DFT results

Task: estimate the ωB97M-V//ωB97X-D3(BJ) result for the gas-phase dissociation HfCl2(NEtMe)⁺ (rearranged) → HfCl(NEtMe) + Cl⁺ (remark: not checked against measurements; the spin-orbit correction may lower a closed shell slightly too much).
Answer: dissociation energy at 0 K 11.71 eV